Computed values

- rock-salt YN(001) slab (Fm$\bar{3}$m), 12.1 Å thick layer: LDA (remark: doubtful: it includes the strain energy of another functional's geometry) surface energy 1.26 J/m2
- Al$_2$Ag$_2$Se$_3$S (C2): PBEsol mean distance from Se to its 4 nearest neighbours 2.515 Å, mean distance from S to its 4 nearest neighbours 2.381 Å
- LaKSiCO$_6$ (Pmn2$_1$): SevenNet-0 (machine-learned potential) (remark: doubtful: the cell and its end members may not have kept one structure) energy of mixing from KLaC2O6 and KLaSi2O6 in the Pmn21 structure 5.502 meV/atom
- Cu$_2$O (P4$_2$/nnm), neutral vacancy on the Cu sublattice, 24-atom supercell at +0.8% equibiaxial strain parallel to (001), Cu-rich growth conditions: PBEsol formation energy 0.53 eV